With PBEsol, we obtain for CrTi₁₀V (space group P6̄2m) ((2,2) superlattice) a volume of 16.0 Å³ per atom.

Calculations on Al₂CrMoNb₂V₂ (space group Pm) ((1,1) superlattice) with r2SCAN (remark: doubtful) yield a volume of 15.2 Å³ per atom.

With HSE06, we obtain for As₄BeGe₂Hg (space group I4̄) a volume of 22.4 Å³ per atom.

Calculations on Sr2CaMgCd2Sb2As2 (space group Cm) with HSE06 yield a volume of 27.9 Å³ per atom.